Q: What does HSE06 on r2SCAN+rVV10 geometries give for the AbA CaC AbA CaC AbA stacking polytype of 5-layer WSe2 (atomic planes listed from the bottom, A/B/C for anions and a/b/c for cations) (remark: not checked against measurements)?
A: The site-averaged electrostatic potential difference φ_2 − φ_1 (layers indexed bottom to top) is 51.2 mV, the site-averaged electrostatic potential difference φ_3 − φ_2 (layers indexed bottom to top) is -43.7 mV, the site-averaged electrostatic potential difference φ_4 − φ_3 (layers indexed bottom to top) is 43.7 mV and the site-averaged electrostatic potential difference φ_5 − φ_4 (layers indexed bottom to top) is -51.2 mV.

Q: What does transition-state theory on rev-vdW-DF2//r2SCAN+rVV10 give for the reaction MoOF4 → MoOF3* + F* on hydroxylated ZrO2(-111) in the monoclinic phase, with 4.5 bridging OH/nm² (1.33 nm² supercell, gas pressure 10 Pa) (remark: this method missed its lab check on sticking probabilities; includes a rearrangement of the surface; with estimated vibrations)?
A: The decadic logarithm of the rate coefficient in s⁻¹ for reaction out of the adsorbed state at 250 °C is 1.0.

Q: What does r2SCAN+rVV10 give for Si5H12 adsorbed on hydroxylated α-Al2O3(0001), with 15.3 bridging OH per nm² (coverage 0.73 per nm², intact)?
A: The surface distortion energy is 0.01 eV, the adsorbate preparation energy is 0.13 eV, the interaction energy of the strained adsorbate and surface in the distortion/interaction analysis is -0.65 eV and the E_c^nl contribution to E_ads is -0.43 eV.

Task: estimate the rev-vdW-DF2 result for CH2(a) → CH(a) + H(a) on the Co(0001) facet (remark: this method missed its lab check).
Answer: transition-state energy relative to the adsorbed reactant 0.19 eV

Task: estimate the RPBE//r2SCAN+rVV10 result for the reaction MoO2Cl2 → MoO2Cl* + Cl* on Ru(0001), with a full layer of H in fcc hollows (1.01 nm² cell) (remark: r2SCAN+rVV10 missed its lab check on barriers; a lower path may exist).
Answer: surface reaction barrier starting from the adsorbed state 1.61 eV and ΔE‡ relative to the separated reactants 1.88 eV

Task: estimate the HSE06 on r2SCAN geometries result for an O atom (of a hydroxyl; neighbours In at 2.27 Å (which has 5 O), In at 2.31 Å (6 O), In at 2.31 Å (5 O); H at 0.997 Å; 1.0 Å from the defect) at interstitial H (charge -1; as a hydroxyl; nearest metals In at 2.6 Å, In at 2.6 Å, Ga at 2.7 Å, Ga at 2.8 Å and In at 2.8 Å) in low-density amorphous InGaZnO4 (5.24 g/cm³) (remark: such values missed their lab check; a learned potential made the glass; metals trap two of the electrons, and in HSE06 such forms are almost never as stable as charge +1).
Answer: ¹⁷O QCC (C_Q) -3.89 MHz and EFG asymmetry parameter η 0.69

Task: estimate the scalar-relativistic r2SCAN result for a free pair of neutral beryllium and nitrogen atoms (lowest state found, positive when the dipole vector (− to +) points toward N).
Answer: dipole moment function μ(R) at R = 1.2 Å -4.76 D and dipole moment function μ(R) at R = 1.3 Å -3.83 D

Q: What does PBEsol ΔSCF on r2SCAN+rVV10 geometries give for an N atom (in C6H18HfMgN3O; bonded to 2 C, Hf and Mg) of the adsorbed product of the step Mg-O-H* + Hf(NMe2)4 → Mg-O-Hf(NMe2)3* + HNMe2 (earlier: MgCp2 binds at O-H and loses Cp as CpH, then H2O replaces the grafted group's Cp with OH, releasing CpH) on α-cristobalite SiO2(101) with 4.9 Q³ silanols/nm² (adsorption density 0.61 nm⁻²) (remark: not checked against measurements; the product may have lower forms)?
A: The N 1s XPS peak shift in binding energy, with N bonded to 2 C and one Hf in vapor-phase Hf(NMe2)4 set to zero is 0.94 eV.